Simulation summary

1. ordered PbZr$_{0.5}$Ti$_{0.5}$O$_{3}$(110) (space group P4mm, No. 99), terminated by ZrTiO$_{4}$ over Pb$_{2}$O$_{2}$, from the bulk band edges: hybrid DFT (HSE06) ionization potential 5.65 eV
2. barium tetragermanate-type BaSi$_{4}$O$_{9}$(10$\bar{1}$0) (space group P321, No. 150), terminated by O over SiO, from the bulk band edges: hybrid DFT (HSE06) ionization potential 9.09 eV
3. ordered W$_{0.5}$Mo$_{0.5}$S$_{2}$(0001) (space group P$\bar{3}$m1, No. 164), terminated by S over Mo, S, S and W, from the bulk band edges: r²SCAN+rVV10 ionization potential 5.38 eV
4. InCa$_{3}$P$_{3}$(101) (space group Pnma, No. 62), terminated by Ca over Ca, P and P, from the bulk band edges: hybrid DFT (HSE06) ionization potential 3.02 eV